Calculated properties

free pair of neutral chlorine and iridium atoms, lowest-energy electronic solution found, vs. two non-interacting atoms
functional: scalar-relativistic Hartree-Fock
remark: not checked against measurements
two-body interaction energy at 0.7 Å separation: 589.9 eV
two-body interaction energy at 0.8 Å separation: 358.1 eV
two-body interaction energy at 0.9 Å separation: 218.5 eV

Si-decorated (11-22)[1-100] symmetric tilt grain boundary in hcp Ru, substituted for Ru, areal solute concentration 4.23 atoms/nm²
functional: LAK + Landauer transport
remark: the same calculation in r2SCAN missed its lab check on pure metals' clean boundaries; may not be converged
solute contribution to the specific grain boundary resistance: 0.343 fΩ m²
areal resistance: 0.736 fΩ m²
average electron reflection coefficient: 55.4 %
Landauer conductance per unit area: 0.7519 ×10¹⁵ S/m²

gaseous RuCl2, name: ruthenium dichloride
functional: ωB97X-D3(BJ)
harm. freq. (mode 1/4, ascending): 64 cm⁻¹
harm. freq. (mode 2/4, ascending): 66 cm⁻¹
harm. freq. (mode 3/4, ascending): 362 cm⁻¹
harm. freq. (mode 4/4, ascending): 431 cm⁻¹

BAs (#216), (110) APB, laterally shifted from the ideal geometry, p = 10×10²⁰ cm⁻³
functional: LDA on r2SCAN geometries
remark: not checked against measurements
fault energy per unit area: 291 mJ/m²